{"formula": "methylated amorphous SiO2 with 2.8 Si-CH3/nm² and 1.4 OH/nm² (model of SiOCH)", "case": "reaction [C4H12NSi]* + RuCpEt(CO)2 → [C4H12NSi]Ru(C5H5)Et(CO)* + CO (RuCpEt(CO)2 = dicarbonyl(cyclopentadienyl)(ethyl)ruthenium) at a full inhibitor layer of bis(dimethylamino)dimethylsilane (bound by SiMe2(NMe2)2 + H* → SiC4H12N* + C2H7N; 0.7 per nm²), 1.45 nm² cell, gas at 10 Pa", "xc": "transition-state theory on rev-vdW-DF2//r2SCAN+rVV10", "remark": "not checked against measurements; from a constrained structure, not a true saddle; one patch of a glass that a learned potential made; the slab may have a lower form; with estimated vibrations", "base-10 logarithm of the unimolecular rate constant from the adsorbed state in s⁻¹ at 250 °C": -10.9}
{"formula": "amorphous Si3N4 with surface densities of 4.3 NH2 and 4.3 NH per nm²", "case": "reaction N-H* + MoCl5 → N-MoCl4* + HCl at a full inhibitor layer of 1,2-ethanedithiol (bound by ethanedithiol + NH2* → C2H5S2* + NH3; 3.4 per nm²), less one molecule per cell,, 1.16 nm² cell, gas at 10 Pa", "xc": "transition-state theory on rev-vdW-DF2//r2SCAN+rVV10", "remark": "not checked against measurements; an unconfirmed saddle; its edge-sharing tetrahedra may be unusually reactive; one patch of a glass that a learned potential made; the reference layer relaxed to a lower form; the slab has a lower form; with estimated vibrations", "base-10 logarithm of the unimolecular rate constant from the adsorbed state in s⁻¹ at 400 °C": 1.9}
{"formula": "bare Ru(0001)", "case": "reaction [C5H6O2]H* + Hf(MeCp)2Me(OMe) → [C5H6O2]Hf(MeCp)2(OMe)* + CH4 (Hf(MeCp)2Me(OMe) = methoxo(methyl)bis(methylcyclopentadienyl)hafnium) at a full inhibitor layer of acetylacetone (enol) (bound by Hacac → C5H7O2* + ½ H2; 2.5 per nm²), less one molecule per cell,, 1.57 nm² cell, gas at 10 Pa", "xc": "transition-state theory on rev-vdW-DF2//r2SCAN+rVV10", "remark": "not checked against measurements; with estimated vibrations", "base-10 logarithm of the unimolecular rate constant from the adsorbed state in s⁻¹ at 250 °C": -1.6}
{"formula": "amorphous HfO2 with 6.7×10¹⁴ OH/cm²", "case": "reaction O-H* + HfCp(NMe2)3 → O-Hf(C5H5)(NMe2)2* + HNMe2 (HfCp(NMe2)3 = (cyclopentadienyl)tris(dimethylamido)hafnium) at a full inhibitor layer of butylamine (bound by BuNH2 + OH* → C4H10N* + H2O; 4.2 per nm²), 1.19 nm² cell, gas at 10 Pa", "xc": "transition-state theory on HSE06-D3(BJ)//r2SCAN+rVV10", "remark": "not checked against measurements; a higher saddle may lie on the way; from a constrained structure, not a true saddle; one patch of a glass that a learned potential made; the true top may be higher; with estimated vibrations", "base-10 logarithm of the unimolecular rate constant from the adsorbed state in s⁻¹ at 250 °C": -21.7}